We ran PBE0-D3(BJ)//ωB97X-D3(BJ) on the gas-phase ion-pair formation e⁻ + SiMe3(NC4H8) → SiMe3⁻ + NC4H8⁺ (rearranged) + e⁻ (ligand: pyrrolidino) (remark: not checked against measurements) and found that its thermodynamic energy threshold E$_{thr}$ at 0 K is 8.39 eV. When F atom elimination from CH$_{2}$FI upon gas-phase electron capture to leave the CH$_{2}$I⁻ anion is calculated with ωB97M-V//ωB97X-D3(BJ) (remark: not checked against measurements), the thermodynamic energy threshold E$_{thr}$ at 0 K is 3.51 eV. When electron-impact ion-pair formation from gas-phase IrF$_{3}$Cl giving IrF$_{3}$⁺ and Cl⁻ is calculated with PBE0-D3(BJ)//ωB97X-D3(BJ) (remark: not checked against measurements; includes a large, rough spin-orbit shift; a ground state's spin is unsure), the thermodynamic energy threshold E$_{thr}$ at 0 K is 10.23 eV. We ran CCSD(T)//ωB97X-D3(BJ) on the gas-phase reaction e + H$_{3}$PO$_{3}$ → HOPHO$_{2}$ + H⁺ + 2e (parent molecule: phosphonic acid) (remark: not checked against measurements) and found that its thermodynamic energy threshold E$_{thr}$ at 0 K is 18.56 eV. When the gas-phase dissociative electron attachment e⁻ + NbF5(NH3) → NbF5⁻ + NH3 is calculated with PBE0-D3(BJ)//ωB97X-D3(BJ) (remark: not checked against measurements), the thermodynamic energy threshold E$_{thr}$ at 0 K is -0.65 eV. When the gas-phase DI channel e⁻ + TiHF$_{2}$ → 2e⁻ + TiF$_{2}$⁺ + H is calculated with PBE0-D3(BJ)//ωB97X-D3(BJ) (remark: not checked against measurements), the thermodynamic energy threshold E$_{thr}$ at 0 K is 10.55 eV. We ran B2GP-PLYP-D3(BJ)//ωB97X-D3(BJ) on the gas-phase dissociative electron attachment e⁻ + Al(SiCl3)Cl2 → AlCl2⁻ + SiCl3 (remark: not checked against measurements) and found that its thermodynamic energy threshold E$_{thr}$ at 0 K is 0.74 eV. We ran PBE0-D3(BJ)//ωB97X-D3(BJ) on the gas-phase dissociative electron attachment e⁻ + ZrCp(NMe2)2 → Zr(NMe2)2 + Cp⁻ (remark: not checked against measurements; a ground state's spin is unsure) and found that its thermodynamic energy threshold E$_{thr}$ at 0 K is 2.66 eV. We ran B2GP-PLYP-D3(BJ)//ωB97X-D3(BJ) on Cl atom elimination from ZrCl$_{4}$(CO) upon gas-phase electron capture to leave the ZrCl$_{3}$(CO)⁻ anion (remark: not checked against measurements) and found that its thermodynamic energy threshold E$_{thr}$ at 0 K is 2.18 eV. We ran PBE0-D3(BJ)//ωB97X-D3(BJ) on the gas-phase dissociative electron attachment e⁻ + HfCpF3 → HfF3 + Cp⁻ (remark: not checked against measurements) and found that its thermodynamic energy threshold E$_{thr}$ at 0 K is 2.53 eV. We ran ωB97M-V//ωB97X-D3(BJ) on the gas-phase DI channel e⁻ + ZrCl$_{2}$Br → 2e⁻ + ZrCl$_{2}$⁺ + Br (remark: not checked against measurements) and found that its thermodynamic energy threshold E$_{thr}$ at 0 K is 11.72 eV. When the gas-phase ion-pair formation e⁻ + ZrH(NHMe)3 → ZrH(NHMe)2⁺ + NHMe⁻ + e⁻ is calculated with ωB97M-V//ωB97X-D3(BJ) (remark: not checked against measurements), the thermodynamic energy threshold E$_{thr}$ at 0 K is 9.60 eV. We ran ωB97M-V//ωB97X-D3(BJ) on the gas-phase dissociative ionization e⁻ + HfCpCl2 → HfCpCl + Cl⁺ + 2 e⁻ (remark: not checked against measurements; a ground state's spin is unsure; spin-contaminated) and found that its thermodynamic energy threshold E$_{thr}$ at 0 K is 18.16 eV. We ran B2GP-PLYP-D3(BJ)//ωB97X-D3(BJ) on the gas-phase ion-pair formation e⁻ + W(CO)2(PH3) → W(CO)2⁻ + PH3⁺ + e⁻ (remark: not checked against measurements) and found that its thermodynamic energy threshold E$_{thr}$ at 0 K is 10.37 eV. We ran ωB97M-V//ωB97X-D3(BJ) on the dissociative attachment process e + WFCl$_{2}$ → Cl⁻ + WFCl in the gas phase (remark: not checked against measurements; includes a large, rough spin-orbit shift; a ground state's spin is unsure) and found that its thermodynamic energy threshold E$_{thr}$ at 0 K is 0.48 eV. When the gas-phase reaction e + ZnHF → ZnH + F⁺ + 2e is calculated with r2SCAN-D4//ωB97X-D3(BJ) (remark: not checked against measurements), the thermodynamic energy threshold E$_{thr}$ at 0 K is 22.96 eV. When the gas-phase dissociative ionization e⁻ + ScCl2(OEt) → ScCl(OEt)⁺ + Cl + 2 e⁻ is calculated with r2SCAN-D4//ωB97X-D3(BJ) (remark: not checked against measurements), the thermodynamic energy threshold E$_{thr}$ at 0 K is 11.44 eV. When the gas-phase ion-pair process e⁻ + HNCO → CO⁺ + NH⁻ + e⁻ (parent molecule: isocyanic acid) is calculated with B2GP-PLYP-D3(BJ)//ωB97X-D3(BJ) (remark: not checked against measurements), the thermodynamic energy threshold E$_{thr}$ at 0 K is 17.58 eV. When the gas-phase ion-pair process e⁻ + ZnH(CF$_{3}$) → ZnH⁺ + CF$_{3}$⁻ + e⁻ is calculated with CCSD(T)//ωB97X-D3(BJ) (remark: not checked against measurements), the thermodynamic energy threshold E$_{thr}$ at 0 K is 9.36 eV. When the gas-phase dissociative ionization e⁻ + Sn(iPr)(NMe2)2 → Sn(iPr)(NMe2) + NMe2⁺ + 2 e⁻ is calculated with ωB97M-V//ωB97X-D3(BJ) (remark: not checked against measurements; a ground state's spin is unsure; the ion is taken intact, though it has a lower isomer), the thermodynamic energy threshold E$_{thr}$ at 0 K is 9.93 eV. When H-atom loss on electron ionization of gaseous SiHFI₂ (products: SiFI₂⁺ + H + 2 e⁻) is calculated with B2GP-PLYP-D3(BJ)//ωB97X-D3(BJ) (remark: not checked against measurements), the thermodynamic energy threshold E$_{thr}$ at 0 K is 11.13 eV. When the dissociative attachment process e + NbCl$_{4}$(NCO) → Cl⁻ + NbCl$_{3}$(NCO) in the gas phase is calculated with B2GP-PLYP-D3(BJ)//ωB97X-D3(BJ) (remark: not checked against measurements), the thermodynamic energy threshold E$_{thr}$ at 0 K is -0.37 eV. We ran r2SCAN-D4//ωB97X-D3(BJ) on the gas-phase reaction e + CHFClI → CHFI + Cl⁺ + 2e and found that its thermodynamic energy threshold E$_{thr}$ at 0 K is 16.31 eV. When Cl atom elimination from AlCl₂(NiPr₂) upon gas-phase electron capture to leave the AlCl(NiPr₂)⁻ anion is calculated with ωB97M-V//ωB97X-D3(BJ) (remark: not checked against measurements), the thermodynamic energy threshold E$_{thr}$ at 0 K is 3.37 eV. We ran B2GP-PLYP-D3(BJ)//ωB97X-D3(BJ) on the gas-phase dissociative ionization e⁻ + FeH → Fe + H⁺ + 2 e⁻ (remark: not checked against measurements; spin-contaminated) and found that its thermodynamic energy threshold E$_{thr}$ at 0 K is 15.09 eV. When gas-phase dissociative attachment (e + TiO(OH)$_{2}$ → OH⁻ + TiO(OH)) is calculated with r2SCAN-D4//ωB97X-D3(BJ) (remark: not checked against measurements), the thermodynamic energy threshold E$_{thr}$ at 0 K is 3.71 eV. When the gas-phase ion-pair formation e⁻ + Al(NEt2)2 → Al(NEt2)⁺ + NEt2⁻ + e⁻ is calculated with PBE0-D3(BJ)//ωB97X-D3(BJ) (remark: not checked against measurements), the thermodynamic energy threshold E$_{thr}$ at 0 K is 8.82 eV. When the gas-phase dissociative ionization e⁻ + AsHPh → AsH + Ph⁺ + 2 e⁻ is calculated with PBE0-D3(BJ)//ωB97X-D3(BJ) (remark: not checked against measurements), the thermodynamic energy threshold E$_{thr}$ at 0 K is 11.33 eV. We ran CCSD(T)//ωB97X-D3(BJ) on the gas-phase dissociative ionization e⁻ + AcOMe → CH3OCO⁺ + CH3 + 2 e⁻ (parent molecule: methyl acetate) and found that its thermodynamic energy threshold E$_{thr}$ at 0 K is 11.37 eV. We ran PBE0-D3(BJ)//ωB97X-D3(BJ) on the gas-phase dissociative ionization e⁻ + Rh(acac)(CO) → Rh(CO)⁺ + acac + 2 e⁻ (acac: acetylacetonato) (remark: not checked against measurements) and found that its thermodynamic energy threshold E$_{thr}$ at 0 K is 11.21 eV. We ran PBE0-D3(BJ)//ωB97X-D3(BJ) on the gas-phase ion-pair formation e⁻ + TiCp(OH)2 → TiCp(OH)⁺ + OH⁻ + e⁻ (remark: not checked against measurements) and found that its thermodynamic energy threshold E$_{thr}$ at 0 K is 9.22 eV. When the dissociative attachment process e + MoSF$_{3}$ → F⁻ + MoSF$_{2}$ in the gas phase is calculated with B2GP-PLYP-D3(BJ)//ωB97X-D3(BJ) (remark: not checked against measurements; spin-contaminated), the thermodynamic energy threshold E$_{thr}$ at 0 K is 1.43 eV.